formula; case; functional; remark; transition level ε(1+/1-) measured down from the CBM [eV]
chlorine incorporated in place of oxygen in an amorphous InGaZnO4 network quenched at 3 kelvin per picosecond; site-averaged; HISS; "a learned potential made the glass; not checked against measurements; some of its traps are shallow in r2SCAN, and may ionise in a larger cell"; -0.52